First-principles data

formula & case & theory & principal ¹³C hyperfine coupling constant of smallest magnitude [MHz] & intermediate-magnitude principal value of the ¹³C hyperfine tensor [MHz] & largest-magnitude principal component of the carbon-13 HFC tensor [MHz] & core polarisation term of the ¹³C isotropic HFCC [MHz] \\
\hline
4H-CSi & vacancy-fluorine pair (V$_{Si}$–F$_{i}$), 4H polytype, charge -2, spin 1/2, on the quasi-cubic site of Si, about Cs symmetry, nucleus: C with 4 Si at 1.86 to 1.90 Å, 2.86 Å from the atom with the most spin, mean of 2 alike & HSE06 hybrid DFT & 12.8 & 12.9 & 24.6 & -3.75 \\